{"compound": "Q³ α-cristobalite SiO2(101) surface (4.9 SiOH nm⁻²)", "system": "band of the antisymmetric C-H stretch of CH3 bonded to Si (6 modes per cell) at the reacting site before the step O-SiMe3* + SiH2Cl2 → O-SiH2Cl* + SiMe3Cl (earlier: SiMe3(NMe2) binds at O-H and loses NMe2 as HNMe2), supercell cross-section 1.6 nm²", "method": "GGA-PBEsol", "remark": "not checked against measurements", "surface-normal component of the infrared intensity per cell [km/mol]": 7.7}